DFT results

r2SCAN+rVV10 predicts that TlFr3O2 (P2_1/m, no. 11) has a mean Bader basin volume (Fr) of 41.7 Å³, a mean Bader basin volume (Tl) of 39.7 Å³ and a mean Bader basin volume (O) of 17.0 Å³.
r2SCAN+rVV10 predicts that Bi2Mg (C2/m, no. 12) has a mean Bader basin volume (Mg) of 8.4 Å³ and a mean Bader basin volume (Bi) of 39.8 Å³.
r²SCAN predicts that Ga2HgLi8 (R-3m, no. 166) has a mean Bader basin volume (Li) of 3.9 Å³, a mean Bader basin volume (Hg) of 54.9 Å³ and a mean Bader basin volume (Ga) of 45.9 Å³.
r2SCAN+U predicts that Cu2Ba2Te4O11Br2 (P-1, no. 2) has a mean Bader basin volume (Ba) of 23.5 Å³, a mean Bader basin volume (Cu) of 11.5 Å³, a mean Bader basin volume (Te) of 18.9 Å³, a mean Bader basin volume (Br) of 36.3 Å³ and a mean Bader basin volume (O) of 14.3 Å³.
r2SCAN+U gives Li2GeVO5 (P4/nmm, no. 129) a mean Bader basin volume (Li) of 3.2 Å³, a mean Bader basin volume (Ge) of 7.6 Å³, a mean Bader basin volume (V) of 7.6 Å³ and a mean Bader basin volume (O) of 14.8 Å³.
r²SCAN gives Sr2PtGe2 (C2/m) a mean Bader basin volume (Sr) of 20.1 Å³, a mean Bader basin volume (Pt) of 30.6 Å³ and a mean Bader basin volume (Ge) of 29.1 Å³.
r2SCAN+rVV10 predicts that C14H15NO6 (P-1, no. 2) has a mean Bader basin volume (C) of 9.2 Å³, a mean Bader basin volume (H) of 6.5 Å³, a mean Bader basin volume (O) of 15.8 Å³ and a mean Bader basin volume (N) of 6.8 Å³.
r²SCAN gives β-CaP2O6 a mean Bader basin volume (Ca) of 12.4 Å³, a mean Bader basin volume (P) of 2.8 Å³ and a mean Bader basin volume (O) of 16.0 Å³.